[DD-r2SCANH with spin-orbit coupling] LiSr2BO3F2 in P-421m: difference between the lowest direct and fundamental band gaps (E_dir − E_g) in DD-r2SCANH = 0.00 eV
[DD-r2SCANH with spin-orbit coupling] Tl2Na2SiSe4 in C2/c: difference between the lowest direct and fundamental band gaps (E_dir − E_g) in DD-r2SCANH = 0.27 eV
[DD-r2SCANH with spin-orbit coupling] KI5O12 in C2: difference between the lowest direct and fundamental band gaps (E_dir − E_g) in DD-r2SCANH = 0.03 eV
[DD-r2SCANH with spin-orbit coupling] HgCdS4C4N4 in I-4: difference between the lowest direct and fundamental band gaps (E_dir − E_g) in DD-r2SCANH = 0.16 eV